Formula & Space group & Case & Functional & Remark & Result \\
\hline
gas-phase oxidative addition Ru(C2H5)Cp(CO) + HI → RuH(C2H5)CpI(CO) & - & - & PW6B95-D3(BJ)//ωB97X-D3(BJ) & the same calculation in ωB97M-V missed its lab check on activation energies & activation enthalpy at 298 K (from separated reactants, singlet path) 16.6 kJ/mol \\
wurtzite AlN alloyed with Lu at 41.7% of the cation sites & - & no applied stress, one SQS realization with cell contents Al28Lu20N48, uniformly poled (one domain) & DFT (LDA) & not checked against measurements & elastic constant C11 265 GPa; elastic constant C12 141 GPa; elastic constant C13 135 GPa; elastic constant C33 187 GPa; elastic constant C44 84 GPa \\
freestanding (-111)-oriented monoclinic HfO2 (P21/c) thin film with a thickness of 6 cation layers & - & 2×1 cell, bare, doped with 2 Al for Hf and 1 O vacancy per 87 Å² cell, dopants in the outermost cation layer & r2SCAN+rVV10 & not checked against measurements & solution energy (taking up corundum and giving off monoclinic HfO2) 0.664 eV per Al; change on doping in the vacuum-level step (face near the dopants minus far face) -0.46 eV \\
unsupported 8-cation-layer HfO2 (112) slab cleaved from the tetragonal P42/nmc phase & - & 3.6 × 3.6 × 5.2 Å cell setting, -1.5% equibiaxial strain, adsorbate-free & one-shot HSE06 on r2SCAN+rVV10 orbitals and geometries & not checked against measurements; it may have no barrier to the lower form; only metastable & surface energy (mean of both faces, relative to the equally strained crystal) 1.60 J/m2; energy relative to the bulk monoclinic (P21/c) phase without strain 612.4 meV per cation \\
amorphous InGaZnO4 of low density (4.75 g/cm³) & - & O atom (neighbours Ga at 1.83 Å (which has 4 O), In at 2.08 Å (5 O), Zn at 2.29 Å (5 O); 3.76 Å from the defect) at an O vacancy holding one H (charge -1; as H on metal; the missing O was bonded to 3 In; nearest metals In at 2.0 Å, In at 2.6 Å, In at 2.9 Å, Zn at 3.1 Å and In at 3.6 Å) & LAK on r2SCAN geometries & such values missed their lab check; a learned potential made the glass; metals trap two of the electrons, and in HSE06 such forms are almost never as stable as charge +1; the sign means little, as η is near 1 & quadrupole coupling C_Q of ¹⁷O -4.14 MHz; field-gradient asymmetry η 0.96 \\
Si dangling bond (two Si and one O back bonds) near the interface of HfO2 on Si(001) with a SiO2 interlayer & - & 0.5 Å into the Si from interface 4, the lower (001) face of Si against SiO2, total charge 0, reaction: Si• + H2O → Si-OH + H & RPBE & one path at one site in one model; the released atom ends up bonded, not free; not checked against measurements & forward barrier 1.23 eV; reverse barrier 1.31 eV; reaction energy (final less initial state) -0.08 eV \\
Si(100)-(2×1), with one OH and one H on each dimer, and every OH on the same side of the row & - & C atom (in C4H8O; bonded to 2 H and 2 C; one of 2 alike) of reacted butanal (inserted into a surface Si-Si bond), coverage 0.85 per nm² & HSE06 ΔSCF on r2SCAN+rVV10 geometries & not checked against measurements; other products may be lower & core-level C 1s binding-energy shift (relative to C bonded to 2 H and 2 C in gaseous butanal, 1.52 and 1.52 Å from its heavy neighbours) -1.40 eV \\
a regular Al-Sn bond near the interface of amorphous Al2O3 on SnO(001) & - & 0.7 Å into the SnO from interface 1, total charge 0, reaction: Al-Sn + H2 → Al-H + H-Sn & r2SCAN+rVV10 + transition-state theory with a kT/h prefactor & one path at one site in one model; the reactants have a lower arrangement; not checked against measurements & log10 of the zero-point-corrected forward rate per second (at 125 °C) -20.7; log10 of the zero-point-corrected forward rate per second (at 400 °C) -6.8 \\
Mo(110) slab with a p(2×1) array of O adatoms in threefold-coordinated hollows (½ monolayer) & - & O atom (in C5HF6O2; bonded to C, and to 3 Mo of the surface; one of 2 alike) of reacted hexafluoroacetylacetone (enol) (split into C5HF6O2 (on Mo) and H (on O)), 0.89 nm⁻² coverage & r2SCAN ΔSCF on r2SCAN+rVV10 geometries & its lab check passed, but had no case like this; other products may be lower & core-level O 1s binding energy (from the Fermi level, calibrated to one measured line) 532.08 eV \\
O in-diffusion at Al/Co-terminated CoAl(110) & - & 10.3 O/nm² (7/cell), weakest-bound adatom, surface → subsurface (≤ 2.15 Å deep), most stable site of each, rest on the surface & RPBE + harmonic transition-state theory on rescaled rev-vdW-DF2 geometries and vibrations & not checked against measurements; magnetic, but relaxed without spin & log10 of the rate constant in s⁻¹ (200 °C) -2.5; log10 of the rate constant in s⁻¹ (300 °C) 0.3; log10 of the rate constant in s⁻¹ (400 °C) 2.1 \\
hydroxylated α-cristobalite SiO2(101) (single silanols, 4.9 OH/nm²) & - & Hf atom (in Br2H2HfN; bonded to N and 2 Br, and to 2 O of the surface) of the adsorbed product of the step O-HfBr3* + NH3 → O-HfBr2(NH2)* + HBr (earlier: HfBr4 binds at O-H and loses Br as HBr), 0.61 nm⁻² coverage & PBEsol ΔSCF on r2SCAN+rVV10 geometries & not checked against measurements; the product may have lower forms; less sure for a transition metal in a compound & core-level Hf 4f7/2 binding-energy shift (relative to Hf bonded to 4 Br in gaseous HfBr4) -0.98 eV \\
an isolated pair of neutral F and Se atoms & - & lowest electronic state found, positive if the Se end is positive & scalar-relativistic r2SCAN & - & dipole moment (1 Å apart) -2.93 D; dipole moment (1.1 Å apart) -2.40 D; dipole moment (1.2 Å apart) -1.80 D; dipole moment (1.3 Å apart) -1.17 D; dipole moment (1.4 Å apart) -0.56 D; dipole moment (1.5 Å apart) 0.03 D \\
monoclinic ZrO2 & P21/c & S on O's site, on the O site with 3 Zr neighbours at a mean 2.09 Å, net spin 0 μB at charge +4 and 1 μB at charge +3 & DFT-HSE06 & it has rearranged away from the named sites; one charge is never the lowest (negative U); such values missed their lab check & relaxation energy (charge +4, from the geometry of charge +3) 2.75 eV; relaxation energy (charge +3, from the geometry of charge +4) 1.66 eV \\
isolated neutral Co–Zr diatomic system & - & lowest electronic state identified & scalar-relativistic r2SCAN & - & highest occupied orbital energy (1.2 Å apart) -3.21 eV; highest occupied orbital energy (1.3 Å apart) -3.15 eV; highest occupied orbital energy (1.4 Å apart) -3.18 eV; highest occupied orbital energy (1.5 Å apart) -3.18 eV; highest occupied orbital energy (1.6 Å apart) -3.20 eV; highest occupied orbital energy (1.8 Å apart) -3.29 eV \\
V_O centre in the near-interface region of Al2O3 on cation-terminated In0.5Ga0.5As(001) & - & 0.0 Å into the amorphous Al2O3 from interface 2, the lower cation-terminated (001) face of In0.5Ga0.5As against Al2O3, at a site bonded to 1 Al + 1 Ga + 1 In & DFT-HSE06 & one site in one model; shallow levels aren't counted; a lower structure may be missing & stable charge across the gap of In0.5Ga0.5As 2 e \\
reaction SiN(C(CH3)(NCH3))(CH3)* → Me-amd* + Si* on Sc/Si-terminated ScSi(010) (axes c < a < b) & - & Me-amd: N,N'-dimethylacetamidinate & optB88-vdW//rev-vdW-DF2 & the same calculation in rev-vdW-DF2 missed its lab check; the program warned about an electronic state & activation barrier from the adsorbed reactant 0.07 eV \\
elementary step *CH2CHCHCCH2 → *CH2CCHCCH2 + *H on the Ni/Si-terminated (010) facet of NiSi in the cell setting with b < a < c & - & - & r2SCAN+rVV10//rev-vdW-DF2 & the same calculation in rev-vdW-DF2 missed its lab check; only an estimate, as no saddle converged & activation barrier from the adsorbed reactant 1.01 eV; energy of the transition state relative to the gas-phase reactant -2.93 eV \\
In2O3 with an amorphous structure & - & O atom (bonded to 4 In; 2.54 Å from the defect) at interstitial H (charge -1; as H on metal; nearest metals In at 1.9 Å, In at 1.9 Å, In at 2.7 Å, In at 2.7 Å and In at 3.4 Å) & LAK on r2SCAN geometries & such values missed their lab check; a learned potential made the glass; usually not the lowest form at this charge; includes a lasting rearrangement of the glass & quadrupole coupling C_Q of ¹⁷O -2.28 MHz \\
RuAl(110) (clean surface) & - & C atom (in C8H10O2Ru; bonded to 2 H, C and Ru; one of 2 alike) of reacted tricarbonyl(2,3-dimethylbutadiene)ruthenium (split into C8H10O2Ru (on Al and Ru) and CO (on Ru)), 1.00 nm⁻² coverage & r2SCAN ΔSCF on r2SCAN+rVV10 geometries & its lab check passed, but had no case like this; other products may be lower; a charge-transfer final state, so the main line may lie higher & core-level C 1s binding energy (from the Fermi level, calibrated to one measured line) 283.34 eV \\
corundum (aluminum oxide) & - & Hf replacing Al, spin magnetic moments of 1 and 0 μB in charge states 0 and -1, respectively & HISS & a lower electronic state was found; such values missed their lab check & relaxation energy (charge 0, from the geometry of charge -1) 2.59 eV; relaxation energy (charge -1, from the geometry of charge 0) 2.13 eV \\
*CH2C(O)O → *CHC(O)O + *H over Ru(10-15) & - & - & r2SCAN+rVV10//rev-vdW-DF2 & the same calculation in rev-vdW-DF2 missed its lab check & activation barrier from the adsorbed reactant 0.55 eV \\
isolated neutral Ag–In diatomic system & - & lowest electronic state found, classical scattering, repulsive part of the potential, vs. center-of-mass energy & scalar-relativistic PBE0 & not checked against measurements & momentum-transfer cross section (at 100 eV) 5.39 Å²; momentum-transfer cross section (at 300 eV) 3.49 Å²; momentum-transfer cross section (at 1000 eV) 1.94 Å²; momentum-transfer cross section (at 3000 eV) 1.06 Å² \\
isolated neutral C–Pd diatomic system & - & lowest state identified, atoms colliding head-on, vs. initial relative kinetic energy & scalar-relativistic CCSD(T) & not checked against measurements & distance of closest approach (at 1000 eV) 0.4085 Å; distance of closest approach (at 3000 eV) 0.2636 Å \\
bcc tungsten & - & W vacancy hopping, path: a nearest-neighbour hop & DFT-PBEsol & - & migration barrier 1.76 eV \\
AlMe2Cl adsorbed on amorphous Si3N4 with 4.3 NH2 and 4.3 NH per nm² & - & non-dissociative adsorption, θ = 0.86 nm⁻² & HSE06-D3//r2SCAN+rVV10 & not checked against measurements; one small patch, and a learned potential made the glass; the surface is metastable, as it has a lower form & adsorption energy (against half a free [AlMe2Cl]2 molecule) -1.43 eV \\
the reaction C2H5* → C2H4* + H* on Ir(111) & - & - & RPBE//rev-vdW-DF2 & not checked against measurements & reaction energy (each species adsorbed separately) -0.13 eV \\
otherwise H-terminated Si(001)-(2×1) & - & reaction SiCl3* + H* → SiCl2* + HCl(g) (elimination from an adsorbed fragment; the group's Cl leaves with the other site's H, and its Si atom bonds to that site) at the two atoms of one dimer (Ge-SiCl3 and Ge-H), slab model with a 2.36 nm² lateral cell & ωB97M-V//r2SCAN+rVV10 with a CCSD(T) cluster correction & not checked against measurements & activation barrier 3.17 eV; reverse barrier (from the adsorbed products) 1.20 eV \\
e + GeCl3(NSi2H6) → NSi2H6 + GeCl3+ + 2e (dissociative ionization, gas phase) & - & - & ωB97M-V//ωB97X-D3(BJ) & not checked against measurements & thermochemical threshold energy at 0 K 12.30 eV \\
parallel PtS2 homobilayer with the stacking sequence AbC BcA & - & registry given bottom first, anions in caps & rev-vdW-DF2 & not checked against measurements & interlayer shear mode of rigid layers 13.9 cm-1; interlayer breathing mode of rigid layers 30.5 cm-1 \\
reaction Al(Cp)* → Al* + (Cp)* on Al/Ni-terminated NiAl(110) & - & - & RPBE//rev-vdW-DF2 & this method puts whole depositions too far uphill & reaction energy (each species adsorbed separately) 1.91 eV \\
cubic indium(III) phosphide & F-43m, #216 & Ge replacing P, defects of charge -1 at 1 × 10²⁰ cm⁻³, no scattering by free electrons or holes & r2SCAN + T-matrix and Boltzmann transport & this method missed its lab check on dopants that give free carriers & lattice thermal conductivity at 300 K (with only the defect's mass change) 49.3 W/(m K) \\
HfO2:Nd (Pca2₁, 12.5% cation-site substitution, 3.12% of O sites vacant for charge balance) & - & stress-free, one Hf28Nd4O62 SQS, homogeneous ferroelectric reversal, oxygen shifting across the cation planes via the Pbcm phase & DFT-PBEsol & the same calculation in r2SCAN+rVV10 missed its lab check; the polar phase is strongly distorted; includes an atom's hop to another site; real films switch at far lower fields & intrinsic coercive field from the path's steepest slope (forward) 16.7 MV/cm; intrinsic coercive field from the path's steepest slope (backward) 17.4 MV/cm \\